DFT results

HfSiO4 in I41/amd, Ti on Hf's site next to a vacancy of O, charge -1, spin 1/2, about Cs symmetry, nucleus: O with 1 Si at 1.64 Å, 1 Hf at 2.09 Å and 1 Ti at 2.21 Å, 2.21 Å from the atom with the most spin by PBEsol on HSE06 geometries (remark: the sign means little, as η is near 1) → quadrupole coupling eQVzz/h of ¹⁷O -3.00 MHz
m-HfO2, Sn_Hf–Lu_Hf pair, charge +1, spin 1, about C1 symmetry, nucleus: O with 2 Hf at 2.12 to 2.21 Å and 1 Lu at 2.23 Å, with the most spin by r2SCAN on HSE06 geometries → quadrupole coupling eQVzz/h of ¹⁷O -11.1 MHz, net spin on the atom (in its Voronoi cell) 0.638 electrons
monoclinic Ga2O3, N_O–Cl_O pair, charge +1, spin 1/2, on the O site with 3 Ga at a mean 1.91 Å and the O site with 3 Ga at a mean 1.87 Å, about C1 symmetry, nucleus: O with 3 Ga at 1.84 to 1.97 Å, 2.67 Å from the atom with the most spin by r2SCAN on HSE06 geometries → quadrupole coupling eQVzz/h of ¹⁷O 5.14 MHz, net spin on the atom (in its Voronoi cell) 0.064 electrons
m-ZrO2, point defect S_O, charge +1, spin 1/2, on the O site with 3 Zr at a mean 2.09 Å, about C1 symmetry, nucleus: O with 3 Zr at 2.07 to 2.25 Å and 1 S at 2.34 Å, 2.34 Å from the atom with the most spin by r2SCAN on HSE06 geometries (remark: this charge is never the stable one) → quadrupole coupling eQVzz/h of ¹⁷O -3.20 MHz, net spin on the atom (in its Voronoi cell) 0.269 electrons
MgO, V_Mg–Ti_Mg pair, charge +1, spin 1/2, about Cs symmetry, nucleus: O with 6 Mg at 2.08 to 2.15 Å, 2.96 Å from the atom with the most spin by r2SCAN on HSE06 geometries (remark: HSE06, which gave the structure, may spread the hole too far) → quadrupole coupling eQVzz/h of ¹⁷O -0.57 MHz, net spin on the atom (in its Voronoi cell) 0.024 electrons
α-quartz SiO2 in P3221, Hf on Si's site next to interstitial Cu, charge +2, spin 1/2, about C1 symmetry, nucleus: O with 2 Si at 1.65 to 1.66 Å and 1 Cu at 2.24 Å, 2.24 Å from the atom with the most spin by HSE06 (remark: the sign means little, as η is near 1) → quadrupole coupling eQVzz/h of ¹⁷O -4.60 MHz, field-gradient asymmetry η 0.94
cubic Y2O3 in Ia-3, Al on Y's site, charge +2, spin 1, on the Y site with 6 O at a mean 2.28 Å, about C2 symmetry, nucleus: O with 1 Al at 1.85 Å and 3 Y at 2.43 to 2.66 Å, 2.81 Å from the atom with the most spin, mean of 2 alike by r2SCAN on HSE06 geometries → quadrupole coupling eQVzz/h of ¹⁷O -1.74 MHz, net spin on the atom (in its Voronoi cell) 0.132 electrons
HfZrO4 in Pc, no. 7, V_O–Mg_Hf pair, polar orthorhombic phase, Hf and Zr in alternate (001) planes, charge -1, spin 1/2, on the O site with 2 Hf and 1 Zr at a mean 2.11 Å, about C1 symmetry, nucleus: O with 2 Hf at 2.09 to 2.33 Å and 2 Zr at 2.16 to 2.23 Å, 2.23 Å from the atom with the most spin by r2SCAN on HSE06 geometries → quadrupole coupling eQVzz/h of ¹⁷O -1.13 MHz, net spin on the atom (in its Voronoi cell) 0.070 electrons
bixbyite In2O3 in Ia-3, no. 206, Zn_In–N_O pair, charge +3, spin 1/2, on the In site with 6 O at a mean 2.19 Å, about C1 symmetry, nucleus: O with 1 N at 1.33 Å and 2 In at 2.29 to 2.31 Å, 1.33 Å from the atom with the most spin, mean of 2 alike by r2SCAN on HSE06 geometries → quadrupole coupling eQVzz/h of ¹⁷O -11.4 MHz, net spin on the atom (in its Voronoi cell) 0.154 electrons
θ-Al2O3 in C2/m, no. 12, Si_Al–Si_Al pair, charge +1, spin 1/2, on the Al site with 4 O at a mean 1.77 Å and the Al site with 4 O at a mean 1.77 Å, about Cs symmetry, nucleus: O with 1 Si at 1.71 Å and 3 Al at 2.00 to 2.06 Å, 1.71 Å from the atom with the most spin, mean of 2 alike by r2SCAN on HSE06 geometries (remark: this charge is never the stable one) → quadrupole coupling eQVzz/h of ¹⁷O -3.32 MHz, net spin on the atom (in its Voronoi cell) 0.056 electrons
rutile TiO2 in P42/mnm, Co on Ti's site, charge +2, spin 3/2, about Cs symmetry, nucleus: O with 3 Ti at 1.87 to 2.14 Å, 2.72 Å from the atom with the most spin by r2SCAN on HSE06 geometries (remark: a lower, rearranged state exists) → quadrupole coupling eQVzz/h of ¹⁷O -1.63 MHz, net spin on the atom (in its Voronoi cell) 0.056 electrons
tetragonal ZrSiO4 in I41/amd, no. 141, V_O–F_O pair, charge 0, spin 1/2, about Cs symmetry, nucleus: O with 1 Si at 1.63 Å and 2 Zr at 2.14 to 2.26 Å, 3.05 Å from the atom with the most spin, mean of 2 alike by PBEsol on HSE06 geometries (remark: this charge is never the stable one; the sign means little, as η is near 1) → quadrupole coupling eQVzz/h of ¹⁷O -2.47 MHz